Simulation summary

When Sc4SbAs3O12 (R3m, No. 160) is calculated with HSE06, the ΔE_mix vs. R3m ScAsO3 and R3m ScSbO3 is 2.445 meV/atom.